At the a learned potential, on a structure that the potential relaxed and DFT didn't level, DyGa3Te5 [Cm] shows a volume of the MLFF-optimized structure without DFT optimization of 33.60 Å³ per atom, a MLIP formation energy (MLIP-relaxed structure, no DFT relaxation) of -0.685 eV atom⁻¹ and a MLIP energy above competing phases (MLIP-relaxed structure, no DFT relaxation) of 86 meV/atom. At the r2SCAN+rVV10 level, BeF3In [Pca21] shows a heat of formation of -2.83 eV atom⁻¹. At the HSE06 level, GaI2K [Cmcm] shows a theoretical smallest direct gap of 2.63 eV. According to HSE06, HfSiO4 (hafnium(IV) silicate) [I41/amd] has a theoretical energy band gap of 7.24 eV. In experiments on HfSiO4 (amorphous), the band gap is 6.0 eV. At the r2SCAN level, ZrGa [I41/amd] shows a magnetic moment of 0.00 μ_B/atom. According to our DFT code (r2SCAN), GaP, doped with 10^17.3 cm⁻³ Be, grown at 1000 °C with anion share 0.6 has a log10 of the hole concentration in cm⁻³ of 17.26, a log₁₀ of the charge carried by compensating defects in e per cm³ of 12.48 and a μ − μ_sat of -1.26 eV. At the VASP (HSE06 single points, Freysoldt) level, fourfold-coordinated vacancy adjacent to Al in HfO2 at Δμ(O) = −3 eV shows a trap depth of the first electron of 1.71 eV, a relaxation energy (1st e⁻) of 1.40 eV and a U_eff of 0.250 eV. According to VASP (PBE, half hole), HO–Si(O)(O)–CH2–Si–CH3 dimers has a ΔE_B(Si 2p) of the left atom of 3.29 eV and a Si 2p core-level shift of the right atom of 0.54 eV. According to r2SCAN+rVV10, CaRuSi [P4/nmm] has a volume per atom of 19.8 Å³ per atom. At the r2SCAN level, TiWAlB6 [R3m] shows a theoretical density of 7.05 g cm⁻³, an E_hull (compound itself excluded from the hull) of 56 meV/atom, an energy of cohesion of 6.38 eV atom⁻¹ and a N(E_F) of 0.26 per eV per atom. According to r2SCAN, B3BaMo3 [Pm-3n] has a max. atomic moment of 0.40 μB, a spontaneous magnetization of 0.19 T, an abs((N_↑ − N_↓)/(N_↑ + N_↓)) at E_F of 34 % and an energy of the lowest non-ferromagnetic order relative to the ferromagnetic state of 4 meV per magnetic atom. According to r2SCAN, Ho2Ni2Bi3Sb [P4mm] has a heat of formation of -0.57 eV atom⁻¹. At the r2SCAN+rVV10 level, Ge2IrLa2 [C2/m] shows a volume per atom of 23.4 Å³ per atom. At the r2SCAN level, interstitial H in Al3Th [P63/mmc] shows a binding energy of an extra hydrogen atom to the host lattice of -0.19 eV, a volume occupied by a single inserted H atom of 0.5 Å3 and a change in total magnetic moment of the cell on adding one H atom of 0.00 μB. According to r2SCAN+rVV10, the (310) surface of Ca5HO4 [I4/m] has a work function Φ of 3.49 eV. According to our DFT code (r2SCAN), ZnTe-based alloy (CdTe fraction: 1%, dopant: As, doping level: 10^17.5/cm³, growth temp.: 700 °C, anion share: 0) (remark: in holes, at the solubility limit) has a doping limit in cm⁻³ (log10) of 20.00.